Computed values

Compound & Space group & System & Method & Remark & Result \\
\hline
AuHf$_{2}$(001) & #139 & film thickness 5.9 Å & PBE & - & mean distance to the nearest neighbour 2.926 Å; distance between the film's outermost nuclei 3.629 Å; shortest distance between two atoms 2.926 Å \\
GeSb$_{2}$Se$_{4}$ & #160 & - & LDA & doubtful: the gap is so narrow that the bands may be inverted & hole mass (harmonic mean over directions) 0.180 m_e \\
rock-salt indium(III) phosphide & #225 & - & r²SCAN & - & lattice constant a 5.495 Å \\
GeSi2C2Sn & P3m1 & In substituting for Si (site 2 of 4), 1 in 12 & optB88-vdW & doubtful: it includes the strain energy of another functional's geometry & substitution energy 1.60 eV \\